Computed values

a-Al2O3/a-SiO2 interface with a nearby oxygen vacancy, layer: amorphous Al2O3, distance from interface 1: 4.4 Å, bonded atoms: 3 Al
functional: HISS
remark: one site in one model; not converged with the cell's size; a lower structure may be missing; the same calculation in HSE06 missed its lab check
thermodynamic charge-state transition energy (+2/0) measured from the valence band top of amorphous Al2O3: 4.37 eV

a-Al2O3/a-In3GaZn2O8 interface with a nearby oxygen vacancy, layer: amorphous Al2O3, distance from interface 1: 0.4 Å, bonded atoms: 3 Al
functional: hybrid DFT (HSE06)
remark: one site in one model; one charge is only metastable; not converged with the cell's size; a lower structure may be missing; this method missed its lab check
thermodynamic charge-state transition energy (+2/0) measured from the valence band top of amorphous Al2O3: 3.78 eV
conduction band minimum of amorphous Al2O3 minus the (+2/0) charge transition level: 1.66 eV

a-Al2O3/a-InGaZnO4 interface with a nearby oxygen vacancy, distance to interface 2 = 5.1 Å, in a-InGaZnO4, nearest neighbors 2 × In, 2 × Zn
functional: hybrid DFT (HSE06)
remark: one site in one model; one charge is only metastable; the glass itself may hold the carrier; includes a wider rearrangement of the stack; not converged with the cell's size; a lower structure may be missing; this method missed its lab check
thermodynamic charge-state transition energy (+2/0) measured from the valence band top of amorphous Al2O3: 2.60 eV
conduction band minimum of amorphous Al2O3 minus the (+2/0) charge transition level: 2.83 eV

an O vacancy near the interface of amorphous Al2O3 on amorphous InGa3Zn2O8, 3.1 Å into the amorphous Al2O3 from interface 2, at a site bonded to 3 Al
functional: hybrid DFT (HSE06)
remark: one site in one model; one charge is only metastable; a lower structure may be missing; this method missed its lab check
thermodynamic charge-state transition energy (+2/0) measured from the valence band top of amorphous Al2O3: 3.68 eV
conduction band minimum of amorphous Al2O3 minus the (+2/0) charge transition level: 1.76 eV